Calculated properties

r²SCAN+rVV10//rev-vdW-DF2 predicts that the dissociation of adsorbed CH3CH2OH into adsorbed CH3CHOH and H on PF3-precovered Mo(110) (3.6 PF3 per nm²) (A = 1.12 nm²) (remark: the same calculation in rev-vdW-DF2 missed its lab check on clean surfaces' barriers; any barrier to entering the layer is left out) has an energy of the transition state relative to the gas-phase reactant of -0.56 eV.

RPBE//rev-vdW-DF2 predicts that bond cleavage in CH3OH* to yield CH2OH* and H* on Ir(211) with an acetylacetonate adlayer of 1.6 ligands nm⁻² (1.82 nm² cell, acac: acetylacetonate) (remark: the layer has a lower arrangement that the search missed; the layer rearranges into a higher form than its reference, and a lower one may exist; the search may have missed a lower arrangement of the layer; any barrier to entering the layer is left out) has an energy of the transition state relative to the gas-phase reactant of 0.14 eV.

rev-vdW-DF2 predicts that CH3CH(CH3)OH* → CH3C(CH3)OH* + H* on Rh(111) at a MeCp precoverage of 1.9 nm⁻² (A = 1.57 nm²) (remark: this method missed its lab check on clean surfaces' barriers; any barrier to entering the layer is left out) has an energy of the transition state relative to the gas-phase reactant of 0.09 eV.

RPBE//rev-vdW-DF2 gives the reaction HI* → H* + I* on Ru(0001) precovered with 1.9 chd per nm² (1.59 nm² cell, chd: 1,3-cyclohexadiene) (remark: any barrier to entering the layer is left out; the saddle is mainly another motion than the bond's breaking) an energy of the transition state relative to the gas-phase reactant of 0.12 eV.